Computed values

compound  space group  method  remark  B/G ratio  longitudinal acoustic velocity [km/s]  transverse speed of sound [km/s]  vm [km/s]  Debye temperature TD [K]  κL,min [W m-1 K-1]
C3H14FGe2InN2O7  P-1  r2SCAN+rVV10  -  1.96  4.12  2.27  2.53  359  1.1
AuNi4La  P-6m2  r²SCAN  metallic, and in good metals electrons carry most of the heat  2.71  4.53  2.25  2.53  302  0.81